Calculated properties

[PBEsol] Pb3Zn2S2Te3(010) surface (space group Cm), 4.1 Å thick layer: surface energy = 0.2 J/m²
[LDA] VCl3 (space group C2/m): density of states within about 0.2 eV of the Fermi level = 0.980 states/eV per atom, spin polarisation near the Fermi level = 100 %, largest spin moment on one atom = 1.794 μB
[r²SCAN+SOC] SrAu2Sn2 (space group P21/m), (010) surface, 6.9 Å film (remark: doubtful: it includes the strain energy of another functional's geometry): surface energy = 0.7 J/m²
[PBEsol] Ta5AlSi2 (space group Fmmm): density of states within about 0.4 eV of the Fermi level = 0.294 states/eV per atom
[r²SCAN+D3(BJ)] Mo2V2S5Te3 (space group Cm), Sb-for-Te substitution (site 3 of 3), 1 of 6 replaced: density of states within about 0.4 eV of the Fermi level = 0.473 states/eV per atom
[SevenNet-l3i5 (machine-learned potential)] Hf2V2S4TeSe3, sheet: energy of mixing from HfVS2Te2 and HfVS2Se2 as such sheets = -5.322 meV/atom
[HSE06] Mg3YCu3(0001) surface (space group P63/m), 8.7 Å thick layer: calculated band gap = 0.0 eV
[PET-MAD-S 1.6+D3(BJ) (machine-learned potential)] KCl2F (space group P4/mmm): volume = 24 Å³ per atom
[r²SCAN] La3InGe (space group Fmmm): volume = 30 Å³ per atom
[GAM] CsZnBr3(001) surface (space group C2/m), 11.6 Å thick layer: electron affinity = 2.4 eV
[HSE12+SOC] HgPF6Br (space group P1), nanosheet, 1 ML (remark: doubtful): hole mass (harmonic mean over directions) = 0.986 m_e
[LDA] Ba2PI (space group R-3m), neutral vacancy on the Ba sublattice, 28-atom supercell: net spin moment of the cell = 2 μB, largest spin moment on one atom = 0.541 μB
[PBEsol] layered hexagonal MgMoN2, Lu-for-Mg substitution, 1 of 8 replaced: substitution energy = 0.2 eV
[vdW-DF3-opt2] Ta3Nb13 (space group Amm2), neutral Nb-on-Ta antisite defect (next to 6 Nb and 2 Ta), Ta-rich case, periodic cell with 32 atoms (remark: doubtful: it includes the strain energy of another functional's geometry): formation energy = 0.0 eV
[MACE-MPA-0 (machine-learned potential)] Pd3MnS4 (space group P42/m): formation energy = -0.4 eV per atom
[r²SCAN] AlB2-type NbB2 (space group P6/mmm), Al substituting for B, 12.5% Al: density of states within about 0.4 eV of the Fermi level = 0.331 states/eV per atom
[HSE06] RuRh2Pt6 (space group C2/m): density of states within about 0.4 eV of the Fermi level = 1.052 states/eV per atom
[r²SCAN] Ir8Pt(101) surface (space group I4/mmm), 6.9 Å thick layer: mean distance to the nearest neighbour = 2.580 Å, distance between the film's outermost nuclei = 5.371 Å, shortest distance between two atoms = 2.554 Å
[rMS-RPBEl] MnNiSn(11-20) surface (space group P63/mmc), 8.6 Å thick layer: work function = 4.4 eV
[PBEsol] Ag6InSn (space group P-6m2), Sb-for-Sn substitution, 1 of 6 replaced: substitution energy = 0.3 eV
[PET-OMat-S (machine-learned potential)] Ni3Si (space group Pm-3m), (311) surface, 5.2 Å film: surface energy = 2.3 J/m²
[r²SCAN] FeCoSi (space group P-62m), (10-10) surface, 15.2 Å film: surface energy = 2.6 J/m²
[r²SCAN] V2Rh3(110) surface (space group Immm), 4.3 Å thick layer: mean distance to the nearest neighbour = 2.373 Å, distance between the film's outermost nuclei = 2.073 Å, shortest distance between two atoms = 2.343 Å
[r²SCAN] Hf2Nb2CN3 (space group P4/mmm), Ti substituting for Hf (next to 6 N), 1 in 8: density of states within about 0.4 eV of the Fermi level = 0.401 states/eV per atom
[r²SCAN] Nb2W2S7Te (space group P3m1): density of states within about 0.4 eV of the Fermi level = 0.430 states/eV per atom
[HSE06] LaAu2Ag2(101) surface (space group I4/mmm), 11.5 Å thick layer: calculated band gap = 0.0 eV
[r²SCAN] HfTi5N4 (space group P-1): lattice constant a = 3.056 Å, lattice constant b = 6.128 Å, lattice constant c = 6.685 Å
[HSE06] NaSnF2Cl(001) surface (space group P21/m), 7.7 Å thick layer: calculated band gap = 4.6 eV
[PET-OMat-S (machine-learned potential)] VSn3S6Se2 (space group Cm), neutral Se-on-Sn antisite defect (next to 4 S and 2 Se), 24-atom cell, chemical potentials of the pure elements: formation energy = 1.7 eV
[r²SCAN] CdZn2P2 (space group C2/m): lattice constant a = 6.857 Å, lattice constant b = 3.962 Å, lattice constant c = 6.696 Å, density = 5.570 g/cm³, mean distance to the nearest neighbour = 2.501 Å, mean distance from Cd to its 6 nearest neighbours = 2.845 Å
[r²SCAN] WPt5Zn4(110) surface (space group P4/mmm), 5.9 Å thick layer: density of states within about 0.2 eV of the Fermi level = 0.400 states/eV per atom
[r²SCAN] La2AgAl7 (space group P4mm), Pb-for-Al substitution (site 4 of 5), 1 of 28 replaced: substitution energy = 1.0 eV